Computed values

| compound | space group | theory | remark | result |
|---|---|---|---|---|
| MgAu₈ | I4/mmm | r2SCAN | - | EFG V_zz (Mg) -0.18 ×10²¹ V/m²; asymmetry parameter of the electric field gradient at Mg 0.11; magnitude of C_Q(Mg) 0.884 MHz; frequency of the uppermost Mg NQR line 0.265 MHz |
| Cs₄AuHCl₂ | P2/m | r2SCAN+rVV10 shifted to the HSE06 gap | - | refractive index nearly perpendicular to (100) at a wavelength of 589 nm 1.78; b-axis refractive index at 589 nm 1.79; refractive index n for 589 nm light polarised at 9° to the c axis 1.79 |
| BaCuAl | Pnma | r2SCAN | - | plasma energy ħω_p 1.73 eV; √⟨v_F²⟩ 3.82 ×10⁵ m/s; electrical resistivity times electron MFP 73.5 ×10⁻¹⁶ Ω m²; lowest plasma frequency ω_p 1.61 eV; maximum plasma energy ħω_p 1.81 eV; ρλ product along the best axis 69.3 ×10⁻¹⁶ Ω m² |
| AuPa(PO₄)₂ | C2/m | r2SCAN | - | P 3p orbital occupancy per atom 1.0; normalized first moment of the occupied P 3p projected density of states about the VBM -6.26 eV; O 2p orbital occupancy per atom 4.8; normalized first moment of the occupied O 2p projected density of states about the VBM -4.07 eV |
| Nd₂Cu₂Cd | P4/mbm | r2SCAN | metallic, and in good metals electrons carry most of the heat | K/G 3.71; v_l 3.40 km/s; sound velocity v_T (shear mode) 1.52 km/s; average sound speed v_avg 1.71 km/s; θ_Debye 180 K; κ_min 0.45 W/(m·K) |
| ScNbSb | Pnma | r2SCAN | - | DOS(E_F) (with SOC) 0.46 per eV per atom |
| Cu2FeGaO4 | P-3m1 | r2SCAN+U | - | EFG V_zz (Cu) -8.06 ×10²¹ V/m²; asymmetry parameter of the electric field gradient at Cu 0.00; magnitude of C_Q(Cu) 42.9 MHz; frequency of the uppermost Cu NQR line 21.4 MHz; EFG V_zz (Fe) 2.62 ×10²¹ V/m²; asymmetry parameter of the electric field gradient at Fe 0.04 |
| Mn₃PS₈ | R3̄m | r2SCAN+rVV10 | - | EFG V_zz (Mn) -1.38 ×10²¹ V/m²; asymmetry parameter of the electric field gradient at Mn 0.95; magnitude of C_Q(Mn) 11.0 MHz; frequency of the uppermost Mn NQR line 2.95 MHz; EFG V_zz (P) 0.166 ×10²¹ V/m²; asymmetry parameter of the electric field gradient at P 0.00 |
| Zn₆InGa₁₂ | R3̄m | r2SCAN | - | ε_1 at 633 nm -44; dielectric loss factor ε″ at 633 nm wavelength 22 |
| CaCrSi₂O₆ | Pbca | r2SCAN+U | - | Cr 3d orbital occupancy per atom 4.4; normalized first moment of the occupied Cr 3d projected density of states about the VBM -1.31 eV; Si 3p orbital occupancy per atom 0.9; normalized first moment of the occupied Si 3p projected density of states about the VBM -6.49 eV; O 2p orbital occupancy per atom 5.2; normalized first moment of the occupied O 2p projected density of states about the VBM -4.74 eV |
| BaGeSb | P6̄m2 | r2SCAN+rVV10 | - | average volume per atom 32.6 Å³/atom |
| PdPt3In4 | R3 | r2SCAN | - | plasma energy ħω_p 4.19 eV; √⟨v_F²⟩ 6.63 ×10⁵ m/s; electrical resistivity times electron MFP 19.4 ×10⁻¹⁶ Ω m²; lowest plasma frequency ω_p 4.03 eV; maximum plasma energy ħω_p 4.27 eV; ρλ product along the best axis 18.7 ×10⁻¹⁶ Ω m² |
| double perovskite Sr₂YbSbO₆ | - | r2SCAN | - | absolute value of the spin moment μ_S at the Yb site (SOC included) 0.86 μB; net spin moment μ_S from a spin-orbit calculation 0.91 μB per formula unit |
| CaCo₂Ga | R3̄m | r2SCAN | - | average Bader volume per Ca atom 15.8 Å^3; average Bader volume per Co atom 19.3 Å^3; average Bader volume per Ga atom 20.9 Å^3 |
| CsAgBiF6 | P1 | r2SCAN shifted to the HSE06 gap | - | refractive index n at 23° from [100] (λ = 589 nm) 1.59; 589 nm refractive index along an indicatrix axis inclined at 30° to b 1.72; refractive index n for 589 nm light polarised at 54° to the c axis 1.76 |
| NbVW₆ | Cmmm | r2SCAN | - | EFG V_zz (Nb) -0.57 ×10²¹ V/m²; asymmetry parameter of the electric field gradient at Nb 0.19; magnitude of C_Q(Nb) 4.41 MHz; frequency of the uppermost Nb NQR line 0.733 MHz; EFG V_zz (V) -1.00 ×10²¹ V/m²; asymmetry parameter of the electric field gradient at V 0.27 |
| Sr₂Ir₃ZnSi₄ | P4̄m2 | r2SCAN | - | calculated E_g (with SOC) 0.00 eV |
| V₂Rh₃Ir₃ | Amm2 | r2SCAN | - | average Bader volume per V atom 8.7 Å^3; average Bader volume per Rh atom 14.4 Å^3; average Bader volume per Ir atom 16.1 Å^3 |
| Y₅PdIn₂ | Pbam | r2SCAN | - | ε_1 at 633 nm -4.8; dielectric loss factor ε″ at 633 nm wavelength 14 |
| HoRh₃B | Pm3̄m | r2SCAN | - | B_0 199 GPa |
| Ca₃AsP | P2₁/c | r2SCAN+rVV10 shifted to the HSE06 gap | - | refractive index n for 589 nm light polarised at 22° to the c axis 3.44; refractive index n at 14° from [100] (λ = 589 nm) 3.50; b-axis refractive index at 589 nm 3.59 |
| La₂CuN | Cmcm | r2SCAN | - | average volume per atom 21.4 Å³/atom |
| Ba3Zn2Ga4 | C2/m | r2SCAN | - | enthalpy of formation -0.43 eV per atom |
| BaZn₂AlSi | Imm2 | r2SCAN | - | Si 3p orbital occupancy per atom 3.7; occupied Si 3p band center relative to the Fermi level -2.70 eV |